Simulation summary

Within r²SCAN+rVV10, aluminum replacing manganese in TlCuMnSe2 (I-4m2) (1 out of 5) (remark: not the ground state) is found to have a total spin moment per cell of 19.01 μB and a maximum atom-resolved spin moment of 4.238 μB.